O-terminated diamond (110) contacted by La$_3$In by r2SCAN with HSE06 band edges (remark: this method failed its lab check) → barrier height Φ$_{Bn}$ 4.00 eV, barrier height Φ$_{Bp}$ 1.29 eV
interface of KNbO$_3$ with Pb$_{0.5}$Ca$_{0.5}$SnO$_3$ grown on SrTiO$_3$(001) by a dielectric-dependent hybrid+SOC (remark: this method failed a lab check: barrier for electrons) → band offset CBM(second layer) − CBM(first layer) 1.466 eV